Simulation summary

With HSE06 hybrid DFT, we obtain for triclinic In5SnBiSb2Te in #1 a ΔE_f of -0.18 eV atom⁻¹.

Calculations on hexagonal Zr2N2Se in #194 (pressure: 8 GPa) with DFT (PBEsol) yield a computed band-gap energy of 0.29 eV.

Calculations on orthorhombic PbLaLiSeTe2 in #63 with r2SCAN meta-GGA yield a V/N of 30.4 Å^3/atom.

With PBEsol on HSE06 bands + spin-orbit coupling, we obtain for rhombohedral ordered Mg0.5Zn0.5O in #166 a direction-averaged μ_e at 300 K of 229.3 cm² V⁻¹ s⁻¹, a μ_e,ab (300 K) of 217.2 cm² V⁻¹ s⁻¹ and a mobility of electrons parallel to the c axis at T = 300 K of 253.5 cm² V⁻¹ s⁻¹.

Calculations on Rb2LaScS4 in P2/m with DD-RSH-CAM+SOC yield a computed band-gap energy of 3.68 eV.

With r2SCAN meta-GGA, we obtain for tetragonal Hf2PdSb3 in #115 a V/N of 22.1 Å^3/atom.

Calculations on cubic cesium hexachloropalladate (Cs2PdCl6) in #225 with DFT (PBEsol) yield a frequency of the lowest Γ-point optical mode (negative values denote imaginary frequencies) of 50.43 cm-1.

With EAM (force field), we obtain for tetragonal W2Ni in #140 a V/N of 14.3 Å^3/atom.